Computed values

| compound | symmetry | functional | remark | highest-frequency Γ mode without LO–TO splitting [cm-1] |
|---|---|---|---|---|
| ZrSiC2 | P3m1 | AM05 | without LO-TO splitting | 767 |
| BaAg2P4 | Fddd | DFT (PBEsol) | without LO-TO splitting | 432 |